Simulation summary

We ran DFT (PBE) on intermetallic W2Re (space group Fmmm) ((001)-plane biaxial strain: +1%) and found that its density of states N(E) averaged over approximately E_F ± 0.2 eV is 0.767 states/eV per atom and its average Fermi velocity is 6.615 10⁵ m/s.